DFT results

At the r²SCAN+rVV10 level, the reaction Zn-O + HF → Zn-F + H-O of one molecule with one Zn-O bond in a-InGaZnO$_{4}$ (at one 1.97 Å bond picked as typical, with the attacked Zn bonded to 5 O, and the leaving O to 1 Ga, 1 Zn and 1 In at angles of 99° and 126° to the bond, before the molecule comes) (remark: a learned potential made the glass) shows a net atomic charge on the attacked Zn (Bader) of 1.32 e and a leaving O Bader charge of -1.29 e.